First-principles data

r²SCAN run on WSi2 [I4/mmm], C11b lattice, tensile axis [100], 4 GPa isotropic pressure maintained, all other σ_ij relaxed, σ and ε taken from the pressurized state finished: transverse strain perpendicular to the loading direction and to [010] at 1% tensile strain = -0.1 %, transverse strain perpendicular to the loading direction and to [010] at 2.5% tensile strain = -0.3 %, transverse strain perpendicular to the loading direction and to [010] at 5% tensile strain = -0.6 %, transverse strain perpendicular to the loading direction and to [010] at 7.5% tensile strain = -0.9 %, transverse strain perpendicular to the loading direction and to [010] at 10% tensile strain = -1.2 %, transverse strain perpendicular to the loading direction and to [010] at 12.5% tensile strain = -1.4 %
PBEsol ΔSCF on r²SCAN+rVV10 geometries run on (2×2)-O_hcp/Ru(0001) at θ_O = 0.25, surface Ru atom (bonded to 9 Ru, and to I of the adsorbate; 1.2 Å below the adsorbate-free surface's top heavy atom; one of 2 alike) beside intact adsorbed TiI4, areal coverage of 0.99 per square nanometer (remark: its lab check passed, but had no case like this; partly dissociated, with a bond stretched by over 18%; at best metastable, as a reacted form is lower; a bond of the surface opens) finished: Fermi-referenced Ru 3d5/2 XPS binding energy calibrated to a single measured peak = 279.61 eV, ruthenium 3d5/2 core-electron binding energy shift (ΔCEBE) from the same level in the substrate = -0.38 eV
HISS run on silicon dangling bond with three silicon neighbors after fluorine addition, close to the interface of HfO2 with Si(001), distance from interface 2 0.7 Å, within Si, underside (001) face adjoining HfO2 (remark: one site in one model; the site was built around H, so may be tight; a lower structure may be missing; the passivant also bonds to other atoms; not checked against measurements) finished: defect passivation energy with chemical potentials set by F2 molecules (Fermi energy at Si midgap, negative if exothermic) = -5.16 eV, reaction energy for passivation by HF with release of 1/2 H2 (E_F at Si mid-gap, negative = exothermic) = -2.12 eV
ωB97M-V//ωB97X-D3(BJ) run on SH⁺ + MoCl5 + 2e⁻ fragmentation channel of gas-phase MoCl5(SH) under electron impact (remark: not checked against measurements) finished: thermodynamic threshold (T = 0 K) = 10.83 eV
optB88-vdW//r²SCAN+rVV10 run on Si(100)-(2×1), with one H on each dimer atom, carrying the product of Mo(CO)6 → Mo(CO)5* + CO, H2 adsorbed, 1.18 nm² surface unit cell (remark: not checked against measurements) finished: molecular adsorption energy (negative if bound) = -0.10 eV
B3LYP-D4/C-PCM run on fourth transition state in the aqueous cleavage of the Si-O bond of Si(OSiH3)(OH)F-OSiH3 (a cluster model of SiO2) by water (helped by H3PO4), 3 further explicit waters, etchant at 1 mol/L, associative path; at this point: Si-O breaks finished: Si-O bond distance (bond to the leaving group) = 2.235 Å, imaginary frequency magnitude = 123 cm⁻¹
r²SCAN run on In/Ta co-substituted HfO2 (monoclinic, P21/c) with cation fractions of 12.5% and 12.5%, respectively, no applied stress, one SQS realization with cell contents Hf24In4Ta4O64 finished: tr(ε^S)/3 (static, relative) = 18.6, smallest principal static relative permittivity, strain-clamped = 15.2, intermediate principal value of the clamped static dielectric tensor = 19.6, largest principal static dielectric constant at fixed strain = 21.1
r²SCAN run on Ge dangling bond (backed by three Si) with added H near the interface of SiO2 on relaxed Si0.75Ge0.25(001), Si0.75Ge0.25 side of interface 2, d = 0.6 Å (remark: one site in one model; a lower structure may be missing; the same calculation in HSE06 missed its lab check) finished: binding energy (positive if bound) relative to interstitial H 8.6 Å into the Si0.75Ge0.25 (Fermi level at the VBM of Si0.75Ge0.25) = 2.02 eV, binding energy (positive if bound) relative to interstitial H 8.6 Å into the Si0.75Ge0.25 (Fermi level at mid-gap of Si0.75Ge0.25) = 2.33 eV, binding energy (positive if bound) relative to interstitial H 8.6 Å into the Si0.75Ge0.25 (Fermi level at the CBM of Si0.75Ge0.25) = 1.79 eV
r²SCAN run on amorphous InGaZnO4 (cooled at 3 K/ps), O atom (bonded to 2 In and 1 Ga; 3.70 Å from the defect) at an O vacancy holding two H (charge +2; as one H on metal and a hydroxyl; the missing O was bonded to 3 Ga; nearest metals Ga at 1.6 Å, Ga at 2.1 Å, Ga at 2.7 Å, Ga at 2.9 Å and In at 3.4 Å) (remark: not checked against measurements; a learned potential made the glass; includes a lasting rearrangement of the glass; without the cell's charged background, about 0.2 eV higher per unit of positive charge; with the core hole its sign may differ) finished: O 1s BE shift (initial state only) vs. mean O BE of the defect-free film = -0.46 eV, initial-state O 1s core-level binding energy shift relative to the same atom in the defect-free structure = 0.19 eV
r²SCAN+rVV10 run on Sc,F-codoped polar orthorhombic HfO2 (Pca2₁) with Sc on 12.5% of cation sites and F on 6.25% of anion sites, zero stress, one Hf28Sc4O60F4 SQS supercell, coherent switching, oxygen moving across the cation planes, Pbcm pathway (remark: this method missed its lab check; real films switch at far lower fields) finished: intrinsic coercive field for forward switching, from the steepest slope of the energy path = 16.2 MV/cm, theoretical intrinsic coercivity from the steepest slope of the polarization-reversal path, backward = 16.3 MV/cm
r²SCAN run on amorphous oxide with a metal composition of In:Ga:Zn = 2:1:2, In atom (bonded to 6 O; 3.73 Å from the defect) at an O vacancy (charge +2; the missing O was bonded to 2 In and 2 Zn; nearest metals Zn at 1.8 Å, In at 2.3 Å, Zn at 2.9 Å, In at 2.9 Å and Zn at 3.2 Å) (remark: not checked against measurements; a learned potential made the glass; without the cell's charged background, about 0.2 eV higher per unit of positive charge; with the core hole its sign may differ) finished: In 1s BE shift (initial state only) vs. mean In BE of the defect-free film = -0.15 eV, initial-state In 1s core-level binding energy shift relative to the same atom in the defect-free structure = -0.16 eV
scalar-relativistic MP2 run on Zr + Re system (two neutral atoms in free space), lowest-energy state found, with respect to the isolated atoms (remark: not checked against measurements; lacks spin-orbit coupling, which matters here; less sure, as one determinant describes the pair poorly) finished: pair potential V(r) at r = 2 Å = -3.186 eV
ωB97M-V/SMD//B3LYP-D4 run on the intermediate in the aqueous cleavage of the Si-H bond of Si(OH)-H on an edge of a ten-atom cage cut from silicon and capped with H, as on a (100) face (a cluster model of silicon) by F⁻, 3 further explicit waters, etchant at 1 mol/L, associative path; at this point: adduct finished: Wiberg index of the scissile Si–H bond to the leaving group = 0.84, IAO charge on the central Si atom = 1.05 e, IAO partial charge of the leaving hydrogen atom = -0.20 e, Si-F Wiberg bond order (new bond) = 0.42
PBE0-D3(BJ)//ωB97X-D3(BJ) run on gaseous Rh(C5Me5)(C2H4), name: (ethylene)(pentamethylcyclopentadienyl)rhodium (remark: not checked against measurements) finished: IP_vert = 6.18 eV, IE_ad = 5.85 eV, electron affinity at the fixed neutral geometry = 0.32 eV, adiabatic electron affinity (EA_a) = 0.74 eV, anion VDE = 1.06 eV
RPBE run on silver cluster containing 4 atoms, supported on tungsten(110), most stable configuration found, no reaction with the surface (remark: the same calculation in r2SCAN+rVV10 missed its lab check) finished: average adatom–adatom binding energy per atom of the cluster, isolated-adatom reference (positive = attractive) = 0.01 eV, binding energy of one atom to the rest of the adsorbed cluster, relative to an isolated adatom (positive if bound) = 0.03 eV, energy per atom relative to the bulk metal = -0.31 eV, binding energy per atom relative to free atoms (positive = bound) = 2.32 eV, energy required to break up into separate 2- and 2-atom clusters on the surface = -0.01 eV
harmonic transition-state theory on rev-vdW-DF2 run on scission of surface-bound RhH(PF3)2 into surface-bound RhH(PF3) and PF3 on Rh(111) (remark: this method missed its lab check on barriers; a bond is so stretched that an adsorbate may be little more than its pieces; a ligand is bound by another atom than usual) finished: log₁₀ of the forward rate constant k_f (s⁻¹) at 200 °C = 12.0, log₁₀ of the forward rate constant k_f (s⁻¹) at 300 °C = 12.1, log₁₀ of the forward rate constant k_f (s⁻¹) at 400 °C = 12.2